DFT results

With r2SCAN, we obtain for EuCoSiN [P4/nmm] a DOS(E$_{F}$) of 0.72 per eV per atom.

Calculations on Ba3La3Ti4NbO18 [R3m] with r2SCAN yield an electron mass m* in the basal (ab) plane of 1.7 m_e.

Calculations on Na$_{3}$Mn$_{2}$PuS$_{6}$ [C2/m, #12] with r2SCAN yield a volume per atom of 20.3 Å3/atom.

Calculations on Ba$_{2}$CrTiO$_{6}$ [I4/mmm, #139] with r²SCAN+U yield a Cr quadrupolar coupling magnitude of 24.1 MHz, a highest ν$_{NQR}$(Cr) of 12.0 MHz, a principal EFG component V$_{zz}$ at the Ti site of -3.35 ×10²¹ V/m², a quadrupole asymmetry parameter for titanium of 0.00, a Ti quadrupolar coupling magnitude of 20.0 MHz and a highest ν$_{NQR}$(Ti) of 4.28 MHz.